Simulation summary

Compound	Space group	Theory	Remark	ΔE_mix vs. C2/m Ba₂Y₂O₅ and C2/m Sr₂Y₂O₅ [meV/atom]
BaSrY2O5	Cm	DFT-LDA	doubtful: it includes the strain energy of another functional's geometry	8.709